First-principles data

reaction Ni(iPr-dad)* → Ni(CH3CH(CH3)NCHCHNC(CH3)CH3)* + H* on Al-terminated Ni2Al3(10-11), iPr-dad: 1,4-diisopropyl-1,4-diazabutadiene; RPBE//rev-vdW-DF2 (remark: this method puts whole depositions too far uphill); reaction energy (each species adsorbed separately): 0.42 eV
splitting of surface-bound MoO2Br into surface-bound MoOBr and one oxygen adatom on the molybdenum/silicon-terminated (110) face of tetragonal MoSi2; optB88-vdW//rev-vdW-DF2 (remark: this method puts whole depositions too far uphill); reaction energy (each species adsorbed separately): -0.24 eV
low-cristobalite SiO2(101) carrying 4.9 single silanol (≡Si–OH) sites per nm², etch step (*O)SnF3 + H2O(g) → *OH + SnF3(OH)(g) (H2O breaking the last Sn-O back bond; once the site has reacted with 2 HF; Sn in place of the reacting Si atom; the site also has a dative bond to *OH), cell area 1.63 nm²; HSE06-D3(BJ)//r²SCAN+rVV10 with a ωB97M-V cluster correction (remark: not checked against measurements; other bonds change too); reaction energy (from the separated reactants to the separated products): 1.47 eV; reaction energy (from the separated reactants to the adsorbed products, before desorption): -0.27 eV
clean Si(001)-(2×1) with rebonded SB steps, reaction C2H2(g) → C2H2* (addition to dangling bonds; one C atom bonds to each site) at two neighbouring rebonded atoms at a step's foot (bare Si and bare Si), 4.73 nm² supercell; RPBE//r²SCAN+rVV10 (remark: not checked against measurements; a structure isn't fully relaxed; its electronic state is in doubt; the steps were kept buckled, though a level form with spins is lower in some methods); reaction energy (from the separated reactants to the product): -2.55 eV
reaction Ta(N(CH3)2)5(NH)* + H* → Ta(N(CH3)2)4(NH)* + HN(CH3)2* on N-terminated ε-TaN(10-11); rev-vdW-DF2 (remark: this method puts whole depositions too far uphill); reaction energy (each species adsorbed separately): -1.82 eV
Ti(CH3)Cl3* + AlCl3* -> Ti(CH3)Cl2* + AlCl4* on Al-terminated Al3Ti (110); rev-vdW-DF2 (remark: this method puts whole depositions too far uphill); reaction energy (each species adsorbed separately): 0.72 eV
the reaction HCOOH* → HCOO* + H* on Rh(211) precovered with 1.7 hfac per nm², 1.78 nm² cell, hfac: hexafluoroacetylacetonate; r²SCAN+rVV10//rev-vdW-DF2 (remark: not checked against measurements; the layer has a lower arrangement that the search missed; the search may have missed a lower arrangement of the layer; the slab's lower magnetic state isn't used); reaction energy (each species adsorbed separately): -0.75 eV
surface reaction Al(CH3)2F_ads → Al(CH3)F_ads + CH3_ads at the Al/Co-terminated (110) surface of CoAl; r²SCAN+rVV10//rev-vdW-DF2 (remark: this method puts whole depositions too far uphill; the slab's lower magnetic state isn't used); reaction energy (each species adsorbed separately): -1.01 eV
the reaction SiH4* → SiH3* + H* on Si-terminated NbSi2(10-12) precovered with 3.9 N(CH3)2 per nm², 1.53 nm² cell; rev-vdW-DF2 (remark: not checked against measurements; the layer rearranges into a higher form than its reference, and a lower one may exist; it may split as it lands); reaction energy (each species adsorbed separately): -0.56 eV
amorphous HfO2 surface bearing 6.7 OH per square nanometre, etch step *Hf + *OH + HCl(g) → *Hf-Cl + H2O(g) (HCl turning OH into H2O), 1.19 nm² supercell; rev-vdW-DF2//r²SCAN+rVV10 (remark: not checked against measurements; one patch of a glass that a learned potential made); reaction energy (from the separated reactants to the separated products): 0.48 eV; reaction energy (from the separated reactants to the separated products, at the best site found): -0.64 eV; reaction energy (from the separated reactants to the adsorbed products, before desorption): -0.56 eV
B- and P-doped silica glass with B:P:Si = 3:2:14 (simulated as Si28B6P4O75), reaction P=O + HCl → P(Cl)-OH of one molecule with one P=O bond, one typical 1.45 Å bond, attacked P center with r_P–O = 1.45/1.56/1.56/1.58 Å, O of P=O coordinated by 1 P; r²SCAN+rVV10 (remark: this method missed its lab check on reaction energies; the glass is a bond-switching model; includes a lasting rearrangement of the glass); reaction energy (from the free gas and the empty glass, negative if favourable): 0.63 eV
surface reaction Me-amd(ads) + HCOOH(ads) → HMe-amd(ads) + HCOO(ads) on Co(0001), HMe-amd: N,N'-dimethylacetamidine, Me-amd: N,N'-dimethylacetamidinate; rev-vdW-DF2 (remark: not checked against measurements); reaction energy (each species adsorbed separately): -0.44 eV
the reaction Cu(hfac)(cod)* + O* → Cu(cyclo[CH2CH2CHCHCH2CHCHCH])(hfac)* + OH* on Cu(111), cod: 1,5-cyclooctadiene, hfac: hexafluoroacetylacetonate; optB88-vdW//rev-vdW-DF2 (remark: this method puts whole depositions too far uphill); reaction energy (each species adsorbed separately): -0.07 eV
hydroxylated TiO2(001) (anatase), 4.7 terminal OH nm⁻², etch step *Ti + *OH + HCl(g) → *Ti-Cl + H2O(g) (HCl turning OH into H2O), 1.28 nm² supercell; rev-vdW-DF2//r²SCAN+rVV10 (remark: not checked against measurements; other bonds change too); reaction energy (from the separated reactants to the separated products, at the best site found): -0.05 eV
Ti(CH3)Cl3* dissociation to Ti(CH2)Cl3* and H* on C54-phase TiSi2(131) with mixed Si/Ti termination (indexed with a < b < c); r²SCAN+rVV10//rev-vdW-DF2 (remark: this method puts whole depositions too far uphill); reaction energy (each species adsorbed separately): -0.37 eV
clean AlN(11-20), reaction GaCl3(g) → GaCl2* + Cl* (dissociative adsorption; GaCl2 goes to the Al atom and Cl to the N atom) at two bonded surface atoms (bare Al and bare N), 1.07 nm² cell; RPBE//r²SCAN+rVV10 (remark: not checked against measurements; other bonds change too); reaction energy (from the separated reactants to the product): 0.24 eV
SrTiO3 in non-crystalline form, reaction Ti-O + H2 → Ti-H + H-O of one molecule with one Ti-O bond, at one 1.8 Å bond picked as typical, with the attacked Ti bonded to 4 O, and the leaving O to 1 Ti and 4 Sr at angles of 83°, 86°, 106° and 120° to the bond; r²SCAN+rVV10 (remark: this method missed its lab check on reaction energies; a learned potential made the glass; other bonds change too; the search is unsure in glasses with a metal; reducing the cations instead may be far more favourable; the attacked bond doesn't fully break); reaction energy (from the free gas and the empty glass, negative if favourable): 1.37 eV
surface reaction CHNH2_ads → CNH2_ads + H_ads on RuAl(110), Al/Ru termination; RPBE//rev-vdW-DF2 (remark: not checked against measurements); reaction energy (each species adsorbed separately): -0.81 eV
the reaction PF3* → PF2* + F* on Pt(111); rev-vdW-DF2 (remark: not checked against measurements); reaction energy (each species adsorbed separately): 0.99 eV
the reaction CH3CH2OH* → CH3CHOH* + H* on Ru(0001) precovered with 4.9 C2H5 per nm², 1.02 nm² cell; rev-vdW-DF2 (remark: not checked against measurements; the layer has a lower arrangement that the search missed; the search may have missed a lower arrangement of the layer); reaction energy (each species adsorbed separately): 0.27 eV
α-Al2O3(0001), hydroxylated, 15.3 bridging OH groups/nm², reaction O-AlBr2* + H2O → O-AlBr(OH)* + HBr (co-reactant's ligand exchange; following O-H* + AlBr3 → O-AlBr2* + HBr; the grafted Al is bonded to one O and two OH of the surface), 1.37 nm² supercell; ωB97M-V//r²SCAN+rVV10 (remark: not checked against measurements; other bonds change too); reaction energy (from the separated reactants to the separated products): 0.22 eV; reaction energy (from the separated reactants to the adsorbed products, before desorption): -0.36 eV; desorption energy of the gaseous product: 0.58 eV
surface reaction CC(O)CHC(CF2)O* → CCCHC(CF2)O* + O* over θ-CuAl2(101) (Al/Cu termination); RPBE//rev-vdW-DF2 (remark: not checked against measurements); reaction energy (each species adsorbed separately): -0.98 eV
adsorbed N2O → adsorbed N2 + adsorbed O on Ir(111) bearing 2.5 Me-amd ligands per nm², 1.61 nm² cell, Me-amd: N,N'-dimethylacetamidinate; rev-vdW-DF2 (remark: not checked against measurements); reaction energy (each species adsorbed separately): -1.85 eV
GeS2 in non-crystalline form, reaction S-S + HCl → S-Cl + H-S of one molecule with one S-S bond, at one typical 2.06 Å bond, attacked S bonded to 1 S and 1 Ge, leaving S bonded to 1 S and 1 Ge at 95° to the bond; PBE0-D3(BJ) on r²SCAN+rVV10 geometries (remark: the same calculation in r2SCAN+rVV10 missed its lab check on reaction energies; a learned potential made the glass); reaction energy (from the free gas and the empty glass, negative if favourable): 0.39 eV